Computed values

a shorted capacitor of wurtzite AlN (0001) between Pt(111) electrodes, 8 cation planes thick, fcc Pt strained to fit the film, abrupt single-domain model, with 1/3 N added for each outermost cation at its top interface, polarized toward the top interface / TASK on r2SCAN+rVV10 geometries (remark: not checked against measurements; an electrode reconstructed) / out-of-plane electric field in the film (negative when opposite to the polarization): -3.0 MV/cm
wurtzite AlN(0001) sandwiched between short-circuited Ru(0001) electrodes, 8 cation planes thick, hcp Ru strained to fit the film, abrupt single-domain model, with 1 N added for each outermost cation at its top interface, polarized toward the top interface / r2SCAN+rVV10 (remark: not checked against measurements) / out-of-plane electric field in the film (negative when opposite to the polarization): 0.5 MV/cm
a shorted capacitor of wurtzite Al0.67Sc0.33N (0001) between Nb(111) electrodes, 8 cation planes thick, ordered alloy with zigzag chains of the rarer cation, bcc Nb strained to fit the film, abrupt single-domain model / TASK on r2SCAN+rVV10 geometries (remark: not checked against measurements; the electrode is strained by up to 5.3%) / out-of-plane electric field in the film (negative when opposite to the polarization): -1.3 MV/cm
(001)-oriented polar orthorhombic ZrO<sub>2</sub> (space group Pca2_1) between short-circuited (111)-oriented rhodium electrodes, sharp-interface monodomain model, 8 cation planes, fcc Rh strained to the film's in-plane cell, cubic fluorite reference for P / r2SCAN+rVV10 (remark: not checked against measurements) / out-of-plane electric field in the film (negative when opposite to the polarization): 3.8 MV/cm